C2Cr2V(011) surface (space group #63) by r²SCAN+rVV10 -> surface formation energy 2.56 J/m^2